Calculated properties

transition-state theory on r²SCAN+rVV10 gives tetrakis(dimethylamido)hafnium adsorbed on a full inhibitor layer of ethanol (bound by EtOH + OH* → C2H5O* + H2O; 5.6 per nm²), less one molecule per cell, on Cu native-oxide surrogate, Cu2O(100) with 5.6 bridging OH per square nanometer (1.43 nm² slab cell, gas phase at 10 Pa) (remark: not checked against measurements; with estimated vibrations) a common logarithm of the fraction of sites occupied by the intact molecule at equilibrium at 250 °C, disregarding reactions of -9.6.

ωB97M-V//ωB97X-D3(BJ) predicts that the gas-phase dissociation TeOBr2⁺ → TeOBr + Br⁺ (remark: not checked against measurements) has an E_diss at 0 K of 3.75 eV.

rev-vdW-DF2 gives the reaction Mo(N(CH3)2)4* + H* → Mo(N(CH3)2)3* + HN(CH3)2* on Si-terminated Mo3Si(110) (remark: this method puts whole depositions too far uphill; an adsorbed state has a lower form, perhaps behind a barrier) an energy change of the surface reaction, each species adsorbed on its own of -3.42 eV.

r²SCAN+rVV10 predicts that the band of the antisymmetric N-H stretch of hydrogen-bonded NH2 bonded to Si (one mode per cell) at the reacting site after the step Mo(CO)6 → Mo(CO)5* + CO on β-Si3N4(0001) functionalized with NH2 at 6.0/nm² and NH at 6.0/nm² (cell covering 1.5 square nanometres) (remark: not checked against measurements; the product may have lower forms) has an integrated IR absorption intensity per cell, polarised along the surface normal of 24 km/mol.

PBE0-D3(BJ)//ωB97X-D3(BJ) predicts that gaseous Rh(CO)3 (name: tricarbonylrhodium) (remark: not checked against measurements) has a VIE of 7.90 eV, an adiabatic IP of 7.52 eV, a vertical first electron affinity of 1.66 eV, an adiabatic EA of 2.31 eV and an E(neutral) − E(anion) at the anion's equilibrium geometry of 3.00 eV.

PBEsol + Boltzmann transport with a constant relaxation time gives Pd2In (Pnma) (r2SCAN structure, axes b < a < c) (remark: the same calculation in r2SCAN missed its lab check on Hall coefficients for a constant mean free path; the mean Hall coefficient's sign depends on the scattering that is assumed; so anisotropic that a polycrystal's value can lie far from the mean) a low-field ordinary Hall constant at 295 K for a field applied along the a direction (positive if hole-like) of 0.792 ×10⁻¹⁰ m³/C, an ordinary RH (B ∥ b, B → 0, 295 K) of -1.53 ×10⁻¹⁰ m³/C, a normal Hall coefficient at 295 K in a weak magnetic field parallel to c (negative for n-type conduction) of 1.92 ×10⁻¹⁰ m³/C and a low-field ordinary Hall constant at 295 K, averaged over field directions (positive if hole-like) of 0.394 ×10⁻¹⁰ m³/C.

r²SCAN+rVV10 gives WF6 adsorbed on a full inhibitor layer of acetic acid (bound by AcOH + OH* → C2H3O2* + H2O; 3.4 per nm²), less one molecule per cell, on amorphous SiO2 with 4.1 OH per nm² (1.45 nm² cell) (remark: one patch of a glass that a learned potential made; the slab has a lower form) a nearest-neighbor distance from the molecule's F to surface Si of 3.10 Å, a height of the precursor W atom above the topmost heavy atom of the undisturbed layer of -2.0 Å and a net Bader charge of the adsorbed molecule of -0.04 e.

DFT (PBEsol) gives one Mo adatom on strained Ta(110) (εxx = εyy = +3%) (remark: the same calculation in r2SCAN+rVV10 missed its lab check on metal adatoms) a ΔE_ads from the free atom (negative = exothermic) of -5.941 eV.

hybrid DFT (HSE06) gives O interstitial in an amorphous In-Zn mixed oxide (In:Zn = 1:1 by moles of metal) (at a site where it rests at charge 0 as a peroxide ion, with O bonded to Zn at 1.99 Å, Zn at 2.16 Å, In at 2.21 Å, and O bonded to Zn at 2.12 Å, Zn at 2.19 Å, In at 2.30 Å) (remark: a learned potential made the glass; not checked against measurements, and a related check on crystals missed; a single hole may be bound too weakly; one site in one model) a trap depth Ec − Et (0/-1) of 0.23 eV, a trap depth Ec − Et (-1/-2) of 0.85 eV, a trap level Et − Ev (0/-1) of 1.84 eV and a trap level Et − Ev (-1/-2) of 1.22 eV.

DFT (r2SCAN) gives an O atom (bonded to 2 In and 2 Zn; 3.89 Å from the defect) at interstitial H (charge -1; as H on metal; nearest metals Ga at 1.8 Å, In at 1.8 Å, Zn at 2.9 Å, In at 3.0 Å and In at 3.3 Å) in amorphous In-Ga-Zn oxide (In:Ga:Zn = 3:1:2) (remark: such values missed their lab check; a learned potential made the glass; usually not the lowest form at this charge) a ¹⁷O C_Q of 2.15 MHz and an EFG asymmetry parameter η of 0.39.

DFT (PBEsol) predicts that the band of the C-C stretch of CH bonded to two C (mixed with the antisymmetric deformation of CH3 bonded to C; the lower in wavenumber of 2 such; one mode per cell) at the reacting site after the step O-H* + Hf(MeCp)2Me(OMe) → O-Hf(MeCp)2(OMe)* + CH4 on hydroxylated α-Al2O3(0001) surface with 15.3 bridging OH groups per nm² (cell covering 1.4 square nanometres) (remark: the product may have lower forms) has an average length of the stretching bonds of 1.398 Å.

r²SCAN-D4/SMD//B3LYP-D4 gives Si-N hydrolysis of Si(OSiH3)2(NH2)-NHSiH3 (SiON cluster model) by H2O(l) (extra explicit H2O: 3, medium: pure water, mechanism: associative) (remark: this method missed its lab check; in ωB97M-V/SMD it lies below a neighboring minimum, so is no barrier from that side) a free energy at 25 °C of the third activated complex (cleavage of the Si-N bond) with the separated reactants taken as zero of 9.8 kJ mol⁻¹.

PBE0-D3(BJ)//ωB97X-D3(BJ) gives the SiClBr2⁺ + I + 2e⁻ channel in electron ionization of gaseous SiClBr2I (remark: not checked against measurements) a thermodynamic energy threshold E_thr at 0 K of 10.73 eV.

DFT (r2SCAN) predicts that an O atom (bonded to 3 In and 1 Ga; 3.60 Å from the defect) at an O vacancy (charge 0; the missing O was bonded to 2 In and 1 Ga; nearest metals In at 1.8 Å, In at 2.3 Å, Ga at 3.0 Å, Ga at 3.1 Å and Ga at 3.3 Å) in amorphous ternary oxide containing indium and gallium in a mole ratio of 1 to 1 (remark: not checked against measurements; a learned potential made the glass; with the core hole its sign may differ) has a ΔEB(O 1s, initial state) with respect to the pristine-film O average of 0.07 eV and an initial-state O 1s core-level binding energy shift relative to the same atom in the defect-free structure of -0.20 eV.

ωB97M-V//ωB97X-D3(BJ) predicts that the dissociation of gaseous W(CF3)Cl5 into WCl5 and CF3 (remark: not checked against measurements) has a bond dissociation energy D_0 of 0.81 eV.

RPBE//rev-vdW-DF2 predicts that MoCl2 on the (111) surface of molybdenum (remark: the same calculation in rev-vdW-DF2 missed its lab check; some starts fell apart, so it may be short-lived) has an energy of formation from Mo(s), HCl(g) and H2(g) of -3.51 eV.

DFT (r2SCAN) gives a near-interfacial C DB (three back bonds to Si) with added H in a stack of SiO2 on {0001}-oriented 4H-SiC (d = 0.9 Å into 4H-SiC, interface 2: SiO2/C-face 4H-SiC(000-1)) (remark: one site in one model; shallow levels aren't counted; a lower structure may be missing) a q (stable for all EF in the 4H-SiC gap) of 0.00 e.

hybrid DFT (HSE06) predicts that the point defect Ti_i in ZnSe (remark: a lower state may be missing; this method missed its lab check on levels) has a luminescence band width at 300 K for capture of a hole by the defect with charge +1 of 0.29 eV.

harmonic transition-state theory on rev-vdW-DF2 predicts that loss of one H atom from adsorbed HN(CH3)2 to the surface, forming N(CH3)2* and H*, on Si-terminated Mo5Si3(110) (remark: this method missed its lab check on barriers) has a log10(k1/s⁻¹), forward step, T = 200 °C of 6.4, a log10(k1/s⁻¹), forward step, T = 300 °C of 7.6, a log10(k1/s⁻¹), forward step, T = 400 °C of 8.5, a lg(k_rev/s⁻¹) at 300 °C, site-normalised, unit coverages of 0.1 and a reactive sticking coefficient at 300 °C (log10) of -0.8.

optB88-vdW//rev-vdW-DF2 predicts that CHCHCHCHCHC on Ru/Si-terminated RuSi(110) (CsCl prototype) (remark: the same calculation in rev-vdW-DF2 missed its lab check) has a formation energy (reference species: CH4(g), H2(g)) of 7.24 eV.

HSE06 on r²SCAN geometries predicts that a Zn atom (bonded to 4 O at 1.86 to 2.15 Å) in amorphous InGaZnO4 (cooled at 270 K/ps) (defect-free, quenched sample 2) (remark: such values missed their lab check; a learned potential made the glass) has a ⁶⁷Zn NMR quadrupolar coupling parameter C_Q of 32.2 MHz.

optB88-vdW//rev-vdW-DF2 gives an adlayer of CN on Ru(10-11) (0.93 nm² cell) a ΔEf per adsorbate at θ = 9.7 nm⁻² (ref. CH4(g), NH3(g), H2(g)) of 2.05 eV and a ΔEf per adsorbate at θ = 10.8 nm⁻² (ref. CH4(g), NH3(g), H2(g)) of 2.26 eV.

ωB97M-V//r²SCAN+rVV10 predicts that dicobalt hexacarbonyl tert-butylacetylene adsorbed on Si(100)-(2×1), with one OH and one H on each dimer, and every OH on the same side of the row (undissociated, 0.42 molecules/nm²) (remark: not checked against measurements) has an E_ads (negative for stable adsorption) of -0.81 eV.

ωB97M-V/SMD//B3LYP-D4 gives Si–N bond cleavage by aqueous HF2⁻ in the silicon nitride cluster model SiH(OH)2-NHSiH3 (3 additional explicit water molecules, 1 M etchant, associative mechanism) (remark: this method missed its lab check; ωB97M-V's Si-N barriers are far below those from measured etch rates) a free energy of activation ΔG_act (25 °C, max. rise from reactants or any prior minimum) of 56.3 kJ mol⁻¹, a log10 k (Eyring, per bond, k in s⁻¹, 25 °C, 1 M etchant) of 2.9 and a log k2 (Eyring, per bond, k2 in M⁻¹ s⁻¹, 25 °C, infinite dilution) of 2.9.